DFT results

Task: estimate the r2SCAN result for a Zn atom (bonded to 4 O; 3.33 Å from the defect) at interstitial H (charge -1; as H on metal; nearest metals In at 1.8 Å, In at 2.9 Å, Zn at 3.3 Å, In at 3.4 Å and Zn at 3.5 Å) in amorphous InGaZnO4 of low density (5.24 g/cm³) (remark: such values missed their lab check; a learned potential made the glass; usually not the lowest form at this charge).
Answer: quadrupole coupling C_Q of ⁶⁷Zn 20.1 MHz and field-gradient asymmetry η 0.83